First-principles data

| formula | space group | system | functional | remark | valence band maximum below the vacuum level [eV] |
|---|---|---|---|---|---|
| MnSnGeO6 | P42nm | (101) surface, ending in O over GeO, from the bulk band edges | HSE06 | - | 8.8 |
| olivine-type Ca2SnS4 (0 1 0) | - | a half layer of Ca termination above S, from the bulk band edges | r2SCAN+rVV10 | - | 6.0 |
| HgCd2SeS2 (1 1 0) | #36 | HgCdSeS termination above Cd2S2, from the bulk band edges | r2SCAN+rVV10 | - | 6.0 |
| alpha-Zr2O(PO4)2 | C2/m | (10-1) surface, ending in ZrO3 over O, from the bulk band edges | HSE06 | - | 8.2 |
| ordered CdTe0.5Se0.5 (10-10) | #156 | CdSe termination above CdTe, from the bulk band edges | r2SCAN+rVV10 | - | 5.5 |
| CaLa2MoO6 | P21/c | (001) surface, ending in O over 2 La, from the bulk band edges | HSE06 | - | 2.6 |
| orthorhombic perovskite LaTmO3 (0 1 0) | - | a half layer of LaO termination above O, from the bulk band edges | r²SCAN | 4f levels left out | 4.1 |
| TbPS4 (2 1 3) | #142 | S (out of PS) termination above 2 S (out of Tb2S2), S, 2 S, 2 Tb (out of Tb2S2), P (out of PS) and P3S3, from the bulk band edges | HSE06 | 4f levels left out | 7.2 |
| MgGa2SiN4 (1 1 0) | #121 | N termination above 2 Ga, from the bulk band edges | r²SCAN | - | 6.5 |
| K2NaGaP2 | Ibam | (011) surface, ending in P over K, from the bulk band edges | r2SCAN+rVV10 | - | 4.0 |
| MgTiN2 | I41/amd | (101) surface, ending in MgN over TiN, from the bulk band edges | r²SCAN | - | 3.6 |
| AlNbO4 | P2/c | (010) surface, ending in 2 O over Al, from the bulk band edges | r²SCAN | - | 7.5 |
| huntite-type NdFe3(BO3)4 (01-12) | - | a half layer of O termination above FeB, a half layer of O and O, from the bulk band edges | r2SCAN+U | 4f levels left out | 6.7 |
| La2HfVN5 (0 1 0) | #36 | N termination above N, from the bulk band edges | HSE06 | - | 5.9 |
| Sr4MoO6 (0 0 1) | #15 | O termination above 2 Sr, from the bulk band edges | r2SCAN+U | - | 2.2 |
| PdZrF6 (10-11) | #148 | a half layer of Pd termination above F, from the bulk band edges | r²SCAN | - | 8.3 |